Computed values

| Formula | Symmetry | System | Method | Remark | Result |
|---|---|---|---|---|---|
| Ca3IrIn3Ge2 | P31m, No. 157 | silicon incorporated on the germanium sublattice (Si_Ge), 1/6 substitution | DFT (PBEsol) | - | substitution energy E_sub 0.37 eV |
| InAlS2 | C2 | (100) surface, 15.0 Å film | HSE06 hybrid DFT | - | valence band maximum below the vacuum level 4.92 eV |
| La3ScSn12 | P4/mmm, No. 123 | neutral tin vacancy (V_Sn) (site 3 of 5), 32-atom host supercell | AM05 | - | density of states within about 0.4 eV of the Fermi energy 0.555 states/eV per atom |
| SrPdSb | P63/mmc, No. 194 | (11-20) slab, 11.2 Å thick layer | HSE06 hybrid DFT | - | theoretical band gap 0.00 eV |
| YScPt2 | P21/m, No. 11 | palladium incorporated on the platinum sublattice (Pd_Pt) (10-fold site), 1/16 substitution | MACE-MPA-0 (machine-learned potential) | - | substitution energy E_sub 0.64 eV |
| GeSiC | I-4m2 | (100) surface, 5.0 Å film | r2SCAN meta-GGA | doubtful | density of states within about 0.2 eV of the Fermi energy 0.350 states/eV per atom |
| VSn3SSe7 | Cm, No. 8 | two-dimensional crystal, 1-layer slab | rVV10 | - | theoretical band gap 0.00 eV |
| Ti2FePt2CuAl2 | P-4m2 | - | PBEsol+DMFT | - | maximum PM-phase persistent d-shell moment 1.455 μB; max. d-shell μ_inst 2.063 μB |
| YMnFeGe2 | F222 | - | SevenNet-0 (machine-learned potential) | - | V/N 16.7 Å3/atom |
| HfFeIrGa | F-43m, No. 216 | (110) slab, 4.3 Å thick layer | HSE06 hybrid DFT | - | max. atomic spin moment m_s 2.774 μB |
| Cd3Zn4Se7 | R3 | Cu substituting for Cd, 1 in 6 | DFT (PBEsol) | - | substitution energy E_sub 1.43 eV |
| V3MnGa2C2 | P3m1, No. 156 | chromium incorporated on the manganese sublattice (Cr_Mn), 1/4 substitution | r2SCAN meta-GGA | - | lattice parameter a 2.926 Å; unit-cell edge length c 12.72 Å; avg. dopant–NN distance (3 neighbors) 1.985 Å; change in average atomic volume 0.527 % |
| Sn11Si | C2, No. 5 | - | MACE-MPA-0 (machine-learned potential) | - | V/N 30.5 Å3/atom |
| LiTl2FeF6 | Fm-3m, No. 225 | neutral thallium vacancy (V_Tl), 40-atom host supercell | PBEsol+U | doubtful: the moment doesn't fit the electron count, so bands are partly filled on this k-mesh | total spin magnetic moment of the cell 19.6 μB; max. atomic spin moment m_s 4.242 μB |
| Al2Ga4Te3S3 | Cm | - | rev-vdW-DF2 | - | harmonic mean of the directional hole effective masses 0.483 m₀ |
| Zn2HfO4 | Pbam | Nb substituting for Hf, 1 in 4 | r2SCAN meta-GGA | - | total spin magnetic moment of the cell 0.999 μB; max. atomic spin moment m_s 0.766 μB |
| Ba2CuO3 | Immm, No. 71 | yttrium incorporated on the barium sublattice (Y_Ba), 1/10 substitution | MVS | doubtful: the average over energy may be far from the value at the Fermi level itself, and can even change the other way | density of states within about 0.4 eV of the Fermi energy 0.177 states/eV per atom |
| hexagonal tantalum disilicide | - | - | DFT (PBEsol) | - | density of states within about 0.2 eV of the Fermi energy 0.340 states/eV per atom |
| Sc3Zr | P-6m2, No. 187 | - | TM | doubtful: it includes the strain energy of another functional's geometry | enthalpy of formation 0.01 eV/atom |
| Ga5NAs4 | Imm2, No. 44 | - | DFT (PBEsol) | without LO-TO splitting | highest-frequency Γ mode without LO–TO splitting 561 cm⁻¹ |
| Cs2PbF6 | P-3m1, No. 164 | - | HSE06 hybrid DFT | - | enthalpy of formation -2.50 eV/atom |
| FeCo2PtNi4 | Pmmm, No. 47 | zinc incorporated on the iron sublattice (Zn_Fe), 1/4 substitution | AM05 | doubtful: it includes the strain energy of another functional's geometry | substitution energy E_sub -0.12 eV |
| VPd5Au2 | I4/mmm, No. 139 | neutral vanadium vacancy (Vac_V), 32-atom cell, μ_i = μ_i(pure element) | r2SCAN meta-GGA | doubtful: a missing or small moment may come from starting with too little spin, or none | E_form 2.00 eV |
| Mn3Ga | P63/mmc | (10-10) surface, 8.8 Å film | HSE06 hybrid DFT | not the ground state; doubtful: the cells may be in different spin or electronic states, so their differences needn't come from the stated change | magnetic moment 2.69 Bohr magnetons per atom |